formula	space group	system	method	remark	result
cubic Be-Sc compound Be2Sc	Fd-3m	under 9 GPa	r2SCAN	-	lattice parameter a 6.574 Å; mass density 2.945 g/cm³; mean nearest-neighbour (NN) spacing 2.458 Å; mean distance between the scandium site and the 16 closest atoms 2.756 Å
rutile-type CaBr2	P4_2/mnm	-	GW (G0W0 from LDA)	-	calculated bandgap 6.61 eV
tetragonal ZrGeO4	P-4m2	-	PBE	doubtful	m_h* (harmonic average over directions) 1.605 m₀
monoclinic Cr2VAs2I2	C2/m	-2% equibiaxial strain in (001)	PBEsol	doubtful: the run may have ended in a false, metastable or unconverged electronic or spin state	N(E) within ~0.2 eV of E_F 0.653 states/eV per atom; degree of spin polarisation around E_F 40.44 %; maximum local spin moment 2.646 μ_B